Calculated properties

When Ti2NbRh2Cu2Al (Pmm2) is calculated with PET-OMAD-S (machine-learned potential) (remark: doubtful: it relaxed to a cell whose proportions differ from the given one's by over 8%), the energy relative to the composition-weighted average of Ti3Rh2Cu2Al and Nb3Rh2Cu2Al in their Pmm2 forms is 1.398 meV/atom.